Task: estimate the DFT (r2SCAN) result for an O atom (bonded to 2 In and 1 Ga; 3.77 Å from the defect) at an O vacancy holding one H (charge +1; as H on metal; the missing O was bonded to 2 Ga and 1 Zn; nearest metals Ga at 1.8 Å, Ga at 2.0 Å, Zn at 2.7 Å, Zn at 2.9 Å and Zn at 3.2 Å) in InGaZnO4 (amorphous, quench rate = 3 K/ps) (remark: such values missed their lab check; a learned potential made the glass).
Answer: quadrupole coupling C_Q of ¹⁷O 5.74 MHz and field-gradient asymmetry η 0.16

Task: estimate the LAK on r2SCAN geometries result for an O atom (bonded to 1 In, 1 Ga and 1 Zn at 1.82 to 2.21 Å) in a-InGaZnO (In:Ga:Zn = 1:1:4) (undefected host, quenched structure no. 2) (remark: such values missed their lab check; a learned potential made the glass).
Answer: quadrupole coupling C_Q of ¹⁷O 4.93 MHz

Task: estimate the DFT (r2SCAN) result for an O atom (bonded to 1 In, 1 Ga and 2 Zn; 3.47 Å from the defect) at interstitial H (charge -1; as a hydroxyl; nearest metals Ga at 2.5 Å, Ga at 2.6 Å, Zn at 2.6 Å, In at 2.8 Å and Ga at 2.8 Å) in a-InGaZnO (In:Ga:Zn = 1:2:1) (remark: such values missed their lab check; a learned potential made the glass; it may ionize in a larger cell; metals trap two of the electrons, and in HSE06 such forms are almost never as stable as charge +1).
Answer: quadrupole coupling C_Q of ¹⁷O 2.15 MHz and field-gradient asymmetry η 0.14

Task: estimate the DFT (r2SCAN) result for an O atom (bonded to 2 In, 1 Ga and 1 Zn at 1.82 to 2.34 Å) in a-InGaZnO (In:Ga:Zn = 3:2:1) (undefected host, quenched structure no. 1) (remark: such values missed their lab check; a learned potential made the glass).
Answer: quadrupole coupling C_Q of ¹⁷O -3.07 MHz and field-gradient asymmetry η 0.36